Calculated properties

compound; system; method; remark; Bader charge on the attacked S atom [e]; net atomic charge of the leaving S from Bader analysis [e]; Bader charge q of the Cl from the incoming molecule [e]; QTAIM charge of the transferred H atom [e]
amorphous GeS2; reaction S-S + HCl → S-Cl + H-S of one molecule with one S-S bond, at one 2.06 Å bond picked for a low product, with the attacked S bonded to 1 S and 1 Ge, and the leaving S to 1 S and 1 Ge at an angle of 114° to the bond, with the molecule beside it, before it reacts; r2SCAN+rVV10; a learned potential made the glass; -0.29; -0.30; -0.37; 0.32